DFT results

r²SCAN run on CaLa2CeN4 (calcium lanthanum cerium nitride) in #12, temperature: 300 finished: lattice contribution to the thermal conductivity at 300 K, maximized over direction (Boltzmann equation, r2SCAN functional) = 2.93 W/m-K, direction-averaged phonon thermal conductivity of the isotopically pure crystal at 300 K from the Boltzmann transport equation with r2SCAN = 2.36 W/m-K, 4-phonon to total scattering rate ratio for heat-carrying modes (phonon BTE, r2SCAN, 300 K) = 13.2 %, phonon mean free path at 50% cumulative lattice thermal conductivity at 300 K (BTE, r2SCAN) = 7.0 nm, BTE-calculated LTC along the a axis at 300 K using r2SCAN = 2.15 W/m-K, lattice contribution to the thermal conductivity along b at 300 K (Boltzmann transport, r2SCAN meta-GGA) = 2.93 W/m-K
r²SCAN run on tristrontium tungstate in #14, temperature: 300 finished: lattice contribution to the thermal conductivity at 300 K, maximized over direction (Boltzmann equation, r2SCAN functional) = 1.93 W/m-K, direction-averaged phonon thermal conductivity of the isotopically pure crystal at 300 K from the Boltzmann transport equation with r2SCAN = 1.78 W/m-K, 4-phonon to total scattering rate ratio for heat-carrying modes (phonon BTE, r2SCAN, 300 K) = 19.0 %, phonon mean free path at 50% cumulative lattice thermal conductivity at 300 K (BTE, r2SCAN) = 13.6 nm, BTE-calculated LTC along the a axis at 300 K using r2SCAN = 1.69 W/m-K, lattice contribution to the thermal conductivity along b at 300 K (Boltzmann transport, r2SCAN meta-GGA) = 1.73 W/m-K
r²SCAN+rVV10 run on Sc2OSe2 in C2/m, temperature: 300 finished: lattice contribution to the thermal conductivity at 300 K, maximized over direction (Boltzmann equation, r2SCAN functional) = 3.69 W/m-K, direction-averaged phonon thermal conductivity of the isotopically pure crystal at 300 K from the Boltzmann transport equation with r2SCAN = 3.38 W/m-K, 4-phonon to total scattering rate ratio for heat-carrying modes (phonon BTE, r2SCAN, 300 K) = 3.2 %, phonon mean free path at 50% cumulative lattice thermal conductivity at 300 K (BTE, r2SCAN) = 44.3 nm, BTE-calculated LTC along the a axis at 300 K using r2SCAN = 3.13 W/m-K, lattice contribution to the thermal conductivity along b at 300 K (Boltzmann transport, r2SCAN meta-GGA) = 3.69 W/m-K
r²SCAN run on MgZr2O5 (magnesium zirconium oxide) in #63 finished: lattice contribution to the thermal conductivity at 300 K, maximized over direction (Boltzmann equation, r2SCAN functional) = 10.37 W/m-K
r²SCAN run on In4Se3 in Pnnm, temperature: 300 finished: lattice contribution to the thermal conductivity at 300 K, maximized over direction (Boltzmann equation, r2SCAN functional) = 1.07 W/m-K, direction-averaged phonon thermal conductivity of the isotopically pure crystal at 300 K from the Boltzmann transport equation with r2SCAN = 0.73 W/m-K, 4-phonon to total scattering rate ratio for heat-carrying modes (phonon BTE, r2SCAN, 300 K) = 17.3 %, phonon mean free path at 50% cumulative lattice thermal conductivity at 300 K (BTE, r2SCAN) = 23.6 nm, BTE-calculated LTC along the a axis at 300 K using r2SCAN = 0.41 W/m-K, lattice contribution to the thermal conductivity along b at 300 K (Boltzmann transport, r2SCAN meta-GGA) = 0.70 W/m-K; vs observed: thermal conductivity = 1 W/(m K) (polycrystal, 298 K, spark plasma sintered, micron-sized grains)
r²SCAN+rVV10 run on Ge2As3P in #25, temperature: 300 finished: lattice contribution to the thermal conductivity at 300 K, maximized over direction (Boltzmann equation, r2SCAN functional) = 13.97 W/m-K, direction-averaged phonon thermal conductivity of the isotopically pure crystal at 300 K from the Boltzmann transport equation with r2SCAN = 9.41 W/m-K, 4-phonon to total scattering rate ratio for heat-carrying modes (phonon BTE, r2SCAN, 300 K) = 10.2 %, phonon mean free path at 50% cumulative lattice thermal conductivity at 300 K (BTE, r2SCAN) = 228.9 nm, BTE-calculated LTC along the a axis at 300 K using r2SCAN = 10.48 W/m-K, lattice contribution to the thermal conductivity along b at 300 K (Boltzmann transport, r2SCAN meta-GGA) = 13.97 W/m-K
r²SCAN+rVV10 run on alpha-As2Te3 in C2/m, temperature: 300 finished: lattice contribution to the thermal conductivity at 300 K, maximized over direction (Boltzmann equation, r2SCAN functional) = 2.24 W/m-K, direction-averaged phonon thermal conductivity of the isotopically pure crystal at 300 K from the Boltzmann transport equation with r2SCAN = 1.27 W/m-K, 4-phonon to total scattering rate ratio for heat-carrying modes (phonon BTE, r2SCAN, 300 K) = 9.7 %, phonon mean free path at 50% cumulative lattice thermal conductivity at 300 K (BTE, r2SCAN) = 10.5 nm, BTE-calculated LTC along the a axis at 300 K using r2SCAN = 0.60 W/m-K, lattice contribution to the thermal conductivity along b at 300 K (Boltzmann transport, r2SCAN meta-GGA) = 2.24 W/m-K; vs observed: thermal conductivity = 2.5 W/(m K) (298 K)
r²SCAN run on Ba6Sr3Pb3Cu6Sn6Sb2S32 in R3, temperature: 300 finished: lattice contribution to the thermal conductivity at 300 K, maximized over direction (Boltzmann equation, r2SCAN functional) = 0.45 W/m-K, direction-averaged phonon thermal conductivity of the isotopically pure crystal at 300 K from the Boltzmann transport equation with r2SCAN = 0.41 W/m-K, 4-phonon to total scattering rate ratio for heat-carrying modes (phonon BTE, r2SCAN, 300 K) = 18.3 %, phonon mean free path at 50% cumulative lattice thermal conductivity at 300 K (BTE, r2SCAN) = 29.3 nm, BTE-calculated LTC along the a axis at 300 K using r2SCAN = 0.39 W/m-K, lattice contribution to the thermal conductivity along b at 300 K (Boltzmann transport, r2SCAN meta-GGA) = 0.39 W/m-K
r²SCAN run on Be2GeSiN4 in #31 finished: lattice contribution to the thermal conductivity at 300 K, maximized over direction (Boltzmann equation, r2SCAN functional) = 93.03 W/m-K
r²SCAN run on Ga4Zr3O12 (gallium zirconium oxide) in #12, temperature: 300 finished: lattice contribution to the thermal conductivity at 300 K, maximized over direction (Boltzmann equation, r2SCAN functional) = 9.71 W/m-K, direction-averaged phonon thermal conductivity of the isotopically pure crystal at 300 K from the Boltzmann transport equation with r2SCAN = 6.78 W/m-K, 4-phonon to total scattering rate ratio for heat-carrying modes (phonon BTE, r2SCAN, 300 K) = 7.0 %, phonon mean free path at 50% cumulative lattice thermal conductivity at 300 K (BTE, r2SCAN) = 35.8 nm, BTE-calculated LTC along the a axis at 300 K using r2SCAN = 6.18 W/m-K, lattice contribution to the thermal conductivity along b at 300 K (Boltzmann transport, r2SCAN meta-GGA) = 9.71 W/m-K
r²SCAN run on AgZn2BO4 in #121 finished: lattice contribution to the thermal conductivity at 300 K, maximized over direction (Boltzmann equation, r2SCAN functional) = 7.25 W/m-K
r²SCAN+rVV10 run on CsKSb (cesium potassium antimonide) in #62, temperature: 300 finished: lattice contribution to the thermal conductivity at 300 K, maximized over direction (Boltzmann equation, r2SCAN functional) = 0.37 W/m-K, direction-averaged phonon thermal conductivity of the isotopically pure crystal at 300 K from the Boltzmann transport equation with r2SCAN = 0.35 W/m-K, 4-phonon to total scattering rate ratio for heat-carrying modes (phonon BTE, r2SCAN, 300 K) = 15.6 %, phonon mean free path at 50% cumulative lattice thermal conductivity at 300 K (BTE, r2SCAN) = 9.4 nm, BTE-calculated LTC along the a axis at 300 K using r2SCAN = 0.34 W/m-K, lattice contribution to the thermal conductivity along b at 300 K (Boltzmann transport, r2SCAN meta-GGA) = 0.37 W/m-K
r²SCAN run on AlSi3C3N in #156, temperature: 300 finished: lattice contribution to the thermal conductivity at 300 K, maximized over direction (Boltzmann equation, r2SCAN functional) = 347.11 W/m-K, direction-averaged phonon thermal conductivity of the isotopically pure crystal at 300 K from the Boltzmann transport equation with r2SCAN = 325.78 W/m-K, 4-phonon to total scattering rate ratio for heat-carrying modes (phonon BTE, r2SCAN, 300 K) = 1.3 %, phonon mean free path at 50% cumulative lattice thermal conductivity at 300 K (BTE, r2SCAN) = 506.9 nm, BTE-calculated LTC along the a axis at 300 K using r2SCAN = 347.11 W/m-K, lattice contribution to the thermal conductivity along b at 300 K (Boltzmann transport, r2SCAN meta-GGA) = 347.11 W/m-K
r²SCAN run on AlSbO4 in I41md, temperature: 300 finished: lattice contribution to the thermal conductivity at 300 K, maximized over direction (Boltzmann equation, r2SCAN functional) = 31.10 W/m-K, direction-averaged phonon thermal conductivity of the isotopically pure crystal at 300 K from the Boltzmann transport equation with r2SCAN = 28.72 W/m-K, 4-phonon to total scattering rate ratio for heat-carrying modes (phonon BTE, r2SCAN, 300 K) = 2.1 %, phonon mean free path at 50% cumulative lattice thermal conductivity at 300 K (BTE, r2SCAN) = 81.1 nm, BTE-calculated LTC along the a axis at 300 K using r2SCAN = 27.21 W/m-K, lattice contribution to the thermal conductivity along b at 300 K (Boltzmann transport, r2SCAN meta-GGA) = 27.21 W/m-K
r²SCAN run on orthorhombic ZnGeN2 in Pna21, temperature: 300, grain: 20 finished: lattice contribution to the thermal conductivity at 300 K, maximized over direction (Boltzmann equation, r2SCAN functional) = 67.83 W/m-K, direction-averaged phonon thermal conductivity of the isotopically pure crystal at 300 K from the Boltzmann transport equation with r2SCAN = 69.54 W/m-K, 4-phonon to total scattering rate ratio for heat-carrying modes (phonon BTE, r2SCAN, 300 K) = 3.8 %, phonon mean free path at 50% cumulative lattice thermal conductivity at 300 K (BTE, r2SCAN) = 462.6 nm, BTE-calculated LTC along the a axis at 300 K using r2SCAN = 62.39 W/m-K, lattice contribution to the thermal conductivity along b at 300 K (Boltzmann transport, r2SCAN meta-GGA) = 63.09 W/m-K
r²SCAN run on ZrMo2N4 (zirconium molybdenum nitride) in #9, temperature: 300 finished: lattice contribution to the thermal conductivity at 300 K, maximized over direction (Boltzmann equation, r2SCAN functional) = 25.19 W/m-K, direction-averaged phonon thermal conductivity of the isotopically pure crystal at 300 K from the Boltzmann transport equation with r2SCAN = 22.87 W/m-K, 4-phonon to total scattering rate ratio for heat-carrying modes (phonon BTE, r2SCAN, 300 K) = 3.6 %, phonon mean free path at 50% cumulative lattice thermal conductivity at 300 K (BTE, r2SCAN) = 64.1 nm, BTE-calculated LTC along the a axis at 300 K using r2SCAN = 16.10 W/m-K, lattice contribution to the thermal conductivity along b at 300 K (Boltzmann transport, r2SCAN meta-GGA) = 20.35 W/m-K
r²SCAN run on beryllium orthosilicate in #122, temperature: 300 finished: lattice contribution to the thermal conductivity at 300 K, maximized over direction (Boltzmann equation, r2SCAN functional) = 86.24 W/m-K, direction-averaged phonon thermal conductivity of the isotopically pure crystal at 300 K from the Boltzmann transport equation with r2SCAN = 86.79 W/m-K, 4-phonon to total scattering rate ratio for heat-carrying modes (phonon BTE, r2SCAN, 300 K) = 2.0 %, phonon mean free path at 50% cumulative lattice thermal conductivity at 300 K (BTE, r2SCAN) = 124.5 nm, BTE-calculated LTC along the a axis at 300 K using r2SCAN = 86.24 W/m-K, lattice contribution to the thermal conductivity along b at 300 K (Boltzmann transport, r2SCAN meta-GGA) = 86.24 W/m-K
r²SCAN run on GePoO4 in I41/a, temperature: 300 finished: lattice contribution to the thermal conductivity at 300 K, maximized over direction (Boltzmann equation, r2SCAN functional) = 3.80 W/m-K, direction-averaged phonon thermal conductivity of the isotopically pure crystal at 300 K from the Boltzmann transport equation with r2SCAN = 3.51 W/m-K, 4-phonon to total scattering rate ratio for heat-carrying modes (phonon BTE, r2SCAN, 300 K) = 9.8 %, phonon mean free path at 50% cumulative lattice thermal conductivity at 300 K (BTE, r2SCAN) = 5.9 nm, BTE-calculated LTC along the a axis at 300 K using r2SCAN = 3.80 W/m-K, lattice contribution to the thermal conductivity along b at 300 K (Boltzmann transport, r2SCAN meta-GGA) = 3.80 W/m-K
r²SCAN run on In6WO12 in R-3, temperature: 300 finished: lattice contribution to the thermal conductivity at 300 K, maximized over direction (Boltzmann equation, r2SCAN functional) = 4.01 W/m-K, direction-averaged phonon thermal conductivity of the isotopically pure crystal at 300 K from the Boltzmann transport equation with r2SCAN = 3.40 W/m-K, 4-phonon to total scattering rate ratio for heat-carrying modes (phonon BTE, r2SCAN, 300 K) = 7.0 %, phonon mean free path at 50% cumulative lattice thermal conductivity at 300 K (BTE, r2SCAN) = 39.7 nm, BTE-calculated LTC along the a axis at 300 K using r2SCAN = 3.10 W/m-K, lattice contribution to the thermal conductivity along b at 300 K (Boltzmann transport, r2SCAN meta-GGA) = 3.10 W/m-K
r²SCAN+D4 run on Si3C2S2 in #137 finished: lattice contribution to the thermal conductivity at 300 K, maximized over direction (Boltzmann equation, r2SCAN functional) = 158.67 W/m-K
r²SCAN run on β-Ge3N4 in P63/m finished: lattice contribution to the thermal conductivity at 300 K, maximized over direction (Boltzmann equation, r2SCAN functional) = 104.31 W/m-K
r²SCAN+rVV10 run on In4AsP3 in #215 finished: lattice contribution to the thermal conductivity at 300 K, maximized over direction (Boltzmann equation, r2SCAN functional) = 41.22 W/m-K
r²SCAN run on ζ-divanadium pentoxide in #12, temperature: 300 finished: lattice contribution to the thermal conductivity at 300 K, maximized over direction (Boltzmann equation, r2SCAN functional) = 8.07 W/m-K, direction-averaged phonon thermal conductivity of the isotopically pure crystal at 300 K from the Boltzmann transport equation with r2SCAN = 4.92 W/m-K, 4-phonon to total scattering rate ratio for heat-carrying modes (phonon BTE, r2SCAN, 300 K) = 14.4 %, phonon mean free path at 50% cumulative lattice thermal conductivity at 300 K (BTE, r2SCAN) = 25.8 nm, BTE-calculated LTC along the a axis at 300 K using r2SCAN = 2.86 W/m-K, lattice contribution to the thermal conductivity along b at 300 K (Boltzmann transport, r2SCAN meta-GGA) = 8.07 W/m-K; vs observed: V2O5 (Pmmn): thermal conductivity = 4.4 W/(m K) (298 K)
r²SCAN+rVV10 run on Mg2Sn2As3P in #5 finished: lattice contribution to the thermal conductivity at 300 K, maximized over direction (Boltzmann equation, r2SCAN functional) = 13.24 W/m-K